- TiAl₃ in I4/mmm, (110) cleavage, D022 structure, cut between atomic planes 1.35 Å apart, with Al outermost on one side and Ti and Al on the other: PBEsol on rescaled r2SCAN geometries (remark: not checked against measurements; may be of another magnetic state) rigid work of separation (both faces together, unrelaxed) 4.14 J/m², peak traction (in rigid separation, estimated at r2SCAN's peak opening) 25.0 GPa
- fcc Ir(111) / ~10 Å melt-quenched TiN / fcc Ir(111) junction, mean of 3 small samples, listed from the bottom up, close-packed rows parallel, the two leads aligned: r2SCAN (remark: this method missed its lab check; a learned potential made the glass; the film is partly ordered) rigid work of separation (at the weakest rigid cut) 3.99 J/m², relaxed work of separation (at the weakest rigid cut) 3.12 J/m²
- fcc Ir(111) / ~10 Å melt-quenched Ta₃SiN₂ / fcc Ir(111) junction, lowest-energy of 3 small samples, listed bottom to top, close-packed rows parallel, both leads aligned: PBEsol (remark: the same calculation in r2SCAN missed its lab check; a learned potential made the glass) rigid work of separation (at the weakest rigid cut) 4.28 J/m², relaxed work of separation (at the weakest rigid cut) 4.12 J/m², rigid work of separation (between the lower Ir and the Ta3SiN2) 5.80 J/m², rigid work of separation (between the Ta3SiN2 and the upper Ir) 6.28 J/m²
- fcc Cu(111) / ~10 Å melt-quenched W₅Si₃ / fcc Cu(111) junction, lowest total energy among 3 small samples, order bottom to top, close-packed directions parallel, twinned leads: r2SCAN (remark: this method missed its lab check; a learned potential made the glass) rigid work of separation (at the weakest rigid cut) 2.95 J/m², relaxed work of separation (at the weakest rigid cut) 2.53 J/m², rigid work of separation (between the lower Cu and the W5Si3) 2.95 J/m², rigid work of separation (between the W5Si3 and the upper Cu) 3.42 J/m²
- the L12 Al3Sc(111) / about 5 Å of melt-quenched TiN / L12 Al3Sc(111) junction, the lowest in energy of 3 small samples, listed from the bottom up, close-packed rows parallel, the two leads aligned: r2SCAN (remark: this method missed its lab check; a learned potential made the glass; the film has reacted with the leads) rigid work of separation (at the weakest rigid cut) 2.55 J/m², relaxed work of separation (at the weakest rigid cut) 2.39 J/m², rigid work of separation (between the lower Al3Sc and the TiN) 3.94 J/m², rigid work of separation (between the TiN and the upper Al3Sc) 6.17 J/m²
- CsCl-type RuAl(110) / about 10 Å of melt-quenched Ta3SiN2 / CsCl-type RuAl(110) junction, minimum-energy sample out of 3 small ones, bottom layer first, close-packed directions ∥: RPBE (remark: the same calculation in r2SCAN missed its lab check; a learned potential made the glass) rigid work of separation (at the weakest rigid cut) 3.64 J/m², relaxed work of separation (at the weakest rigid cut) 3.57 J/m², rigid work of separation (between the lower RuAl and the Ta3SiN2) 3.88 J/m², rigid work of separation (between the Ta3SiN2 and the upper RuAl) 3.82 J/m²
- fcc Ir(111) / ~5 Å melt-quenched TaN / fcc Ir(111) junction, lowest total energy among 3 small samples, order bottom to top, close-packed directions parallel, twinned leads: RPBE (remark: the same calculation in r2SCAN missed its lab check; a learned potential made the glass) rigid work of separation (at the weakest rigid cut) 1.79 J/m², relaxed work of separation (at the weakest rigid cut) 0.52 J/m², rigid work of separation (between the lower Ir and the TaN) 5.01 J/m², rigid work of separation (between the TaN and the upper Ir) 5.12 J/m²
- the fcc Rh(111) / about 15 Å of melt-quenched TaN / fcc Rh(111) junction, the lowest in energy of 3 small samples, listed from the bottom up, close-packed rows parallel, the two leads aligned: PBEsol (remark: the same calculation in r2SCAN missed its lab check; a learned potential made the glass) rigid work of separation (at the weakest rigid cut) 3.91 J/m², relaxed work of separation (at the weakest rigid cut) 3.74 J/m², rigid work of separation (between the lower Rh and the TaN) 5.96 J/m², rigid work of separation (between the TaN and the upper Rh) 6.29 J/m²
- Al-terminated θ-CuAl2(110) / about 5 Å of melt-quenched TiN / Al-terminated θ-CuAl2(110) junction, minimum-energy sample out of 3 small ones, bottom layer first, close-packed directions ∥: RPBE (remark: the same calculation in r2SCAN missed its lab check; a learned potential made the glass; the film has reacted with the leads) rigid work of separation (at the weakest rigid cut) 2.06 J/m², relaxed work of separation (at the weakest rigid cut) 1.96 J/m², rigid work of separation (between the lower CuAl2 and the TiN) 2.38 J/m², rigid work of separation (between the TiN and the upper CuAl2) 2.25 J/m²
- bcc tungsten (110) junction with an approximately 10 Å thick melt-quenched W₂B film at the interface, mean across 3 small structures, listed from the bottom, parallel close-packed rows: r2SCAN (remark: this method missed its lab check; a learned potential made the glass; the film has reacted with the leads; it has moments that may be an artifact) rigid work of separation (at the weakest rigid cut) 6.41 J/m², relaxed work of separation (at the weakest rigid cut) 5.29 J/m²
- C54 TiSi2(001) / about 5 Å of melt-quenched TiN / C54 TiSi2(001) junction, the lowest in energy of 3 small samples, listed from the bottom up, close-packed rows parallel, with a the shortest axis and c the longest: PBEsol (remark: the same calculation in r2SCAN missed its lab check; a learned potential made the glass; the film has reacted with the leads) rigid work of separation (at the weakest rigid cut) 3.96 J/m², rigid work of separation (between the lower TiSi2 and the TiN) 4.08 J/m², rigid work of separation (between the TiN and the upper TiSi2) 4.21 J/m²
- the B20 CoSi(001) / about 10 Å of melt-quenched TaN / B20 CoSi(001) junction, mean of 3 small samples, listed from the bottom up, close-packed rows parallel: r2SCAN (remark: this method missed its lab check; a learned potential made the glass) rigid work of separation (at the weakest rigid cut) 4.06 J/m², relaxed work of separation (at the weakest rigid cut) 3.31 J/m²
- Zn in P6₃/mmc, (101̄0) cleavage, cleaved between atomic layers spaced 1.51 Å apart: r2SCAN+rVV10 on r2SCAN geometries (remark: not checked against measurements) rigid work of separation (both faces together, unrelaxed) 2.48 J/m², peak traction (in rigid separation, estimated at r2SCAN's peak opening) 17.0 GPa
- hcp Ru(0001) / about 10 Å of melt-quenched TiN / hcp Ru(0001) junction, mean across 3 small structures, listed from the bottom, parallel close-packed rows: r2SCAN (remark: this method missed its lab check; a learned potential made the glass) rigid work of separation (at the weakest rigid cut) 3.80 J/m², relaxed work of separation (at the weakest rigid cut) 2.40 J/m²
- fcc Cu(111) / ~10 Å melt-quenched Ta₃SiN₂ / fcc Cu(111) junction, lowest total energy among 3 small samples, order bottom to top, close-packed directions parallel, twinned leads: RPBE (remark: the same calculation in r2SCAN missed its lab check; a learned potential made the glass) rigid work of separation (at the weakest rigid cut) 2.13 J/m², relaxed work of separation (at the weakest rigid cut) 1.66 J/m², rigid work of separation (between the lower Cu and the Ta3SiN2) 2.13 J/m², rigid work of separation (between the Ta3SiN2 and the upper Cu) 2.54 J/m²
- fcc Cu(111) / ~10 Å melt-quenched Ta₂N / fcc Cu(111) junction, lowest total energy among 3 small samples, order bottom to top, close-packed directions parallel, twinned leads: PBEsol (remark: the same calculation in r2SCAN missed its lab check; a learned potential made the glass) rigid work of separation (at the weakest rigid cut) 3.08 J/m², relaxed work of separation (at the weakest rigid cut) 2.87 J/m², rigid work of separation (between the lower Cu and the Ta2N) 3.89 J/m², rigid work of separation (between the Ta2N and the upper Cu) 3.65 J/m²